{"compound": "TiO2-II", "space_group": "Pbcn", "system": "+1.5% biaxial strain in the (010) plane", "method": "PBE", "remark": "without LO-TO splitting", "highest-frequency Γ mode without LO–TO splitting [cm⁻¹]": 766, "measured": "unstrained TiO2 (rutile, P42/mnm): highest zone-centre phonon 826 cm⁻¹ (Raman-active B2g mode)"}